Calculated properties

optB88-vdW//rev-vdW-DF2 gives the reaction SiH3N(CH3)2* → N(CH3)2* + SiH3* on Ni-terminated δ-Ni2Si(100) (axes b < a < c) precovered with 13.4 Si per nm² (slab area 1.05 × 10⁻¹⁴ cm² per cell) (remark: the same calculation in rev-vdW-DF2 missed its lab check on clean surfaces' barriers; the surface itself rearranges; it binds differently on the clean surface) an energy of the transition state less that on the clean surface, both relative to the gas of 0.87 eV.
r2SCAN+rVV10 gives initially bare Ag(111), after adsorbing 20.8 F per nm² (0.86 nm² cell) (remark: a rebuilt layer, which a real surface needn't reach; from a provisional projection) a mean F-Ag ICOHP (added F bonded to 6 Ag, with at least one of those over 0.6 Å above it) of -0.48 eV and a mean F-Ag bond order ICOBI (added F bonded to 6 Ag, with at least one of those over 0.6 Å above it) of 0.06.
r2SCAN on HSE06 geometries predicts that the P-Mg pair ($\mathrm{P_{N}}$–$\mathrm{Mg_{Ga}}$) in wurtzite gallium nitride (P6$_{3}$mc) (spin-1/2 defect with charge 0 in a roughly C_3v configuration) has a net spin on all the Ga atoms of 0.03 electrons, a net spin on all the Mg atoms of 0.05 electrons, a net spin on all the N atoms of 0.43 electrons and a net spin on all the P atoms of 0.49 electrons.
LAK on r2SCAN geometries predicts that a Zn atom (bonded to 4 O; to 5 O without the defect; 3.45 Å from the defect) at an O vacancy with one H 2.5 Å away (charge -1; as H on metal; the missing O was bonded to 2 In and 2 Zn; the metals nearest to the vacant site are In at 1.6 Å, In at 1.9 Å, In at 2.5 Å, Zn at 2.5 Å and Zn at 2.8 Å) in a-InGaZnO (In:Ga:Zn = 5:1:6) (remark: such values missed their lab check; a learned potential made the glass; it may ionize in a larger cell; metals trap two of the electrons, and in HSE06 such forms are almost never as stable as charge +1; includes a lasting rearrangement of the glass) has a quadrupole coupling C_Q of ⁶⁷Zn of 17.4 MHz.
LAK on r2SCAN geometries predicts that an O atom (bonded to 2 In and 1 Ga at 1.89 to 2.17 Å) in In-Ga-O in the amorphous phase (In:Ga at. ratio 1:2) (non-defective cell, melt-quench realization 6) (remark: such values missed their lab check; a learned potential made the glass) has a quadrupole coupling C_Q of ¹⁷O of 4.81 MHz.
optB88-vdW//rev-vdW-DF2 predicts that H elimination from adsorbed SiH$_{3}$Cl to adsorbed SiH$_{2}$Cl on Si-terminated RhSi(011) (MnP-type, lattice axes b < a < c) carrying 15.2 F/nm² (slab area 1.58 × 10⁻¹⁴ cm² per cell) (remark: the same calculation in rev-vdW-DF2 missed its lab check on clean surfaces' barriers; the surface itself rearranges; the layer rearranges into a lower form than its reference; an adsorbed state may be short-lived; the layer has a lower arrangement that the search missed; counts from the reactant's rearranged layer; the top may be too high, as its layer is in a higher form than the reactant's; may include a further rebuilding of the surface; the layer is metastable; a lower path, on which other bonds change too, may exist; only an estimate, as no saddle converged; a reactant or product has no intact minimum) has an activation barrier from the adsorbed reactant of 2.11 eV.
RPBE gives an ordered alloy with S substituting for 1 of 16 Ge atoms in germanium (Ge) (Fd-3m) (R3m Ge$_{15}$S cell, zero net charge, [111] tensile loading, transverse and shear stresses relaxed) (remark: not checked against measurements; earlier instabilities weren't tested) an ideal tensile strength (first peak of the true stress) of 7.69 GPa, an engineering tensile strain at the peak stress of 17.5 % and a change in the ideal tensile strength from the pure host's of -29.5 %.
r2SCAN+rVV10 gives Ca adatom on a free-standing 1T-PtSe$_{2}$ monolayer containing a single top-layer Se vacancy (adatom binding site reached from the lower side) (remark: this method missed its lab check) a height above the sheet's mid-plane of -2.71 Å.
r2SCAN ΔSCF predicts that an In atom (with a share of the trapped electrons; neighbours O at 2.09, 2.11 and 2.25 Å; nearest metal In at 2.89 Å; 1.64 Å from the defect) at an O vacancy (charge 0; the missing O was bonded to 3 In; nearest metals In at 1.6 Å, In at 1.9 Å, In at 2.3 Å, In at 3.3 Å and In at 3.5 Å) in In-Ga-O in the amorphous phase (In:Ga at. ratio 2:1) (remark: not checked against measurements; a learned potential made the glass) has a core-level In 3d binding-energy shift (relative to its element's mean in the defect-free film) of -0.40 eV.
LAK on r2SCAN geometries gives an In atom (bonded to 6 O at 2.08 to 2.33 Å) in In-Zn-O in the amorphous phase (In:Zn at. ratio 5:1) (non-defective cell, melt-quench realization 6) (remark: such values missed their lab check, which had only other elements; a learned potential made the glass) a quadrupole coupling C_Q of ¹¹⁵In of -183 MHz.
HSE06 ΔSCF on r2SCAN geometries gives the Ga-Ga pair ($\mathrm{Ga_{Zr}}$–$\mathrm{Ga_{Zr}}$) in monoclinic zirconia (charge 0, atom: Ga with 5 O at 1.88 to 2.35 Å, part of the defect) (remark: such values missed their lab check, which had only other elements) a core-level Ga 2p binding-energy shift (relative to Ga on Zr's site at charge -1) of 0.46 eV.
HSE06 on r2SCAN geometries predicts that a Zn atom (bonded to 4 O; 3.98 Å from the defect) at an O vacancy holding one H (charge +1; as H on metal; the missing O was bonded to 2 In and 2 Zn; nearest metals Zn at 1.8 Å, In at 2.0 Å, In at 2.5 Å, Zn at 2.7 Å and In at 3.5 Å) in a-InGaZnO (In:Ga:Zn = 2:1:3) (remark: such values missed their lab check; a learned potential made the glass) has a quadrupole coupling C_Q of ⁶⁷Zn of 26.2 MHz.
RPBE//rev-vdW-DF2 predicts that the reaction Al(C2H5)2I* → Al(C2H5)I* + C2H5* on Al/Cu-terminated θ-CuAl2(101) (remark: this method puts whole depositions too far uphill; a bond is so stretched that an adsorbate may be little more than its pieces) has a reaction energy (each species adsorbed separately) of -0.01 eV.
r2SCAN on r2SCAN+rVV10 geometries predicts that intact adsorbed Hf(OMe)4 on α-cristobalite SiO$_{2}$(101) slab terminated by 2.4 Me3SiO and 2.4 OH groups per nm² of surface (surface coverage 0.61 nm⁻²) (remark: one of several forms of this termination) has a shift of the vacuum level by the adsorbate (relative to the adsorbate-free surface) of -0.20 eV.
r2SCAN gives H interstitial in amorphous In-Ta-O (In:Ta = 5:1) (average over sites) (remark: a learned potential made the glass; not checked against measurements; leaves out levels buried in the valence band, so may be too shallow; some of its traps are shallow in r2SCAN, and may ionise in a larger cell) a filled Kohn-Sham defect level relative to the conduction band minimum (charge -1, as a hydroxyl beside two trapped electrons) of -0.45 eV.
DD-r2SCAN predicts that the H-Sc pair ($\mathrm{H_{i}}$–$\mathrm{Sc_{Hf}}$) in ordered Hf$_{0.5}$Zr$_{0.5}$O$_{2}$ (Pc) (spin state with total moment 1 μB for defect charge -1 and 0 μB for defect charge -2) (remark: one charge is never the lowest (negative U); a lower electronic state was found; the host also self-traps holes; such barriers missed their lab check, and real ones can be far lower) has a Marcus capture barrier (hole capture at charge -2) of 0.03 eV.
TASK on r2SCAN geometries gives anatase-phase TiO$_{2}$ (space group I41/amd) with 1.56% of the O atoms replaced by H (9.1×10²⁰ cm⁻³) (periodically doped with neutral impurities, r2SCAN cell parameters from before doping, excluding SOC) (remark: the same calculation in HSE06 missed its lab check) an optical effective mass along c (undoped host with as many electrons in rigid bands) of 6.26 m_e and an optical effective mass perpendicular to c (undoped host with as many electrons in rigid bands) of 0.638 m_e.
r2SCAN gives the B-B pair ($\mathrm{B_{N}}$–$\mathrm{B_{N}}$) in h-boron nitride (using measured cell parameters, net charge 0) (remark: such values missed their lab check) an initial-state N 1s binding-energy shift from the perfect crystal (one atom 2.4 Å from the defect's centre) of -0.76 eV, an initial-state N 1s binding-energy shift from the perfect crystal (one atom 2.6 Å from the defect's centre) of -0.15 eV, an initial-state N 1s binding-energy shift from the perfect crystal (mean over 2 atoms 3.3 Å from the defect's centre) of -0.04 eV, an initial-state N 1s binding-energy shift from the perfect crystal (mean over 2 atoms 3.4 Å from the defect's centre) of 0.20 eV and an initial-state N 1s binding-energy shift from the perfect crystal (mean over 2 atoms 3.6 Å from the defect's centre) of 0.39 eV.
r2SCAN+rVV10//rev-vdW-DF2 gives CHCHCCO on the (100) surface of iridium (remark: the same calculation in rev-vdW-DF2 missed its lab check) a formation energy (against CH4(g), H2O(g) and H2(g)) of 4.15 eV.
r2SCAN ΔSCF on HSE06 geometries predicts that an O atom (bonded to 3 Si at 1.75 to 1.80 Å; 4.4 Å from the defect's centre; 2.8 Å into the amorphous SiO2 from the interface) at an O vacancy (charge +2; 5.4 Å into the amorphous SiO2 from the interface) in a stack of SiO2 on 4H-SiC(1-100) (remark: atoms' shifts narrowly missed their lab check; one small model of the interface) has a core-level O 1s binding-energy shift (relative to the same atom without the defect) of 3.20 eV.
ωB97M-V/SMD//B3LYP-D4 with no outer waters gives [Pt(CH$_{3}$N$_{5}$)(OH)$_{4}$(H$_{2}$O)] in aqueous solution (octahedral, singlet, ligand bound by 1 ring N, protonated at ring N; ligand, in any protonation state: 5-aminotetrazolate) a Wiberg bond order from Pt to the ligand's ring N of 0.38, a lowest Wiberg bond order from Pt to hydroxide of 0.44, a highest Wiberg bond order from Pt to hydroxide of 0.61 and a Wiberg bond order from Pt to water of 0.27.
G0W0@ωB97X-D3(BJ)//ωB97X-D3(BJ) predicts that gaseous CFClI (name: chlorofluoroiodomethyl radical) (remark: not checked against measurements) has a binding energy of occupied level 13 (counted from the highest, with levels of like energy grouped) of 23.0 eV, a binding energy of occupied level 14 (counted from the highest, with levels of like energy grouped) of 23.3 eV, a binding energy of occupied level 15 (counted from the highest, with levels of like energy grouped) of 27.4 eV and a binding energy of occupied level 16 (counted from the highest, with levels of like energy grouped) of 39.0 eV.
r2SCAN predicts that an In atom (bonded to 6 O; 3.98 Å from the defect) at an O vacancy with one H 2.5 Å away (charge -1; as H on metal; the missing O was bonded to 4 In; the metals nearest to the vacant site are In at 1.9 Å, In at 2.0 Å, In at 2.5 Å, In at 2.7 Å and Ga at 3.6 Å) in InGaZnO$_{4}$ in a low-density amorphous state at 5.53 g/cm³ (remark: such values missed their lab check, which had only other elements; a learned potential made the glass; metals trap two of the electrons, and in HSE06 such forms are almost never as stable as charge +1; includes a lasting rearrangement of the glass) has a quadrupole coupling C_Q of ¹¹⁵In of 176 MHz and a field-gradient asymmetry η of 0.54.
rev-vdW-DF2//r2SCAN+rVV10 predicts that the reaction N-H* + Al(NMe2)3 → N-Al(NMe2)2* + HNMe2 (first ligand exchange) on β-Si3N4(0001) with 6.0 NH2 and 6.0 NH per nm² (1.50 nm² cell) (remark: not checked against measurements) has an adsorption energy before reaction (negative if bound) of -1.22 eV, a reaction energy (from the separated reactants to the separated products) of -0.27 eV, a reaction energy (from the separated reactants to the separated products, at the best site found) of -0.94 eV, a reaction energy (from the separated reactants to the adsorbed products, before desorption) of -1.71 eV and a desorption energy of the gaseous product of 1.44 eV.